Calculated properties

According to r2SCAN, Rh₃Se₈ (R3̄) has a calculated density of 7.16 g/cm³, an energy relative to the most stable decomposition products of -34 meV per atom, an atomization energy per atom of 3.78 eV atom⁻¹ and a DOS at the Fermi level of 0.27 per eV per atom.

At the a fit to the RPA's screening (on r²SCAN's bands) level, Cs2AgIrF6 (Fm-3m) shows a range-separation parameter μ of 1.37 Å⁻¹.

According to r2SCAN, Li₂CaSi₃ (P2/c) has a calculated density of 2.18 g/cm³, an energy relative to the most stable decomposition products of 70 meV per atom, an atomization energy per atom of 3.51 eV atom⁻¹ and a DOS at the Fermi level of 0.15 per eV per atom.

According to r2SCAN, ZrCuSiP (P4/nmm) has an average volume per atom of 15 A^3/atom.

According to r²SCAN, for the best-conducting or the mean polarisation, TaRhP2 (P63/mmc) (wavelength: 633, thickness: 10) has an energy of the first plasmon for the polarisation of highest conductivity or averaged over polarisations of 21.90 eV.

At the a learned potential, on a structure that the potential relaxed and DFT didn't level, CaIr₂SiP (I4mm) shows a mean atomic volume of the structure optimised with a machine-learned potential and not with DFT of 15.93 A^3/atom, a formation energy from a machine-learning potential on its own relaxed structure without DFT relaxation of -0.888 eV atom⁻¹ and a ΔE_MLIP vs. competing phases (MLIP-relaxed, not DFT-relaxed) of 3 meV per atom.

According to HSE06, Sr₈Al₁₂O₂₁Te₂ (Cm) has a computed VBM–CBM gap of 2.1 eV.

At the HSE06 level, RbScO₂ (I4̄2d) shows a computed VBM–CBM gap of 5.0 eV.

At the PBEsol level, YRh2Si2 (I4/mmm) shows a minimum eigenvalue of the electron-phonon resistivity tensor ρ_e-ph at 300 K of 11.12 μΩ·cm, a resistivity anisotropy ρ_max/ρ_min of 2.16, a phonon contribution to the electrical resistivity at 77 K (Ziman formula) of 2.12 μΩ·cm, a phonon-limited temperature coefficient of resistivity α (300 K) of 0.39 % per K, a Drude scattering time τ at 300 K of 15.3 fs and a plasma frequency (PBEsol) of 4.31 eV.

According to HSE06, CaZrF₆ (P4₂/m) has a computed smallest valence-to-conduction band separation at the same k-point of 8.85 eV.

According to r2SCAN, Ca₆Ge₂Se₃S₅ (Pm) has an effective mass of electrons of 0.34 mₑ.

According to r2SCAN, Tl₈Se₇ (Fm3̄m) has a calculated density of 8.22 g/cm³, an atomization energy per atom of 2.60 eV atom⁻¹ and a DOS at the Fermi level of 0.558 per eV per atom.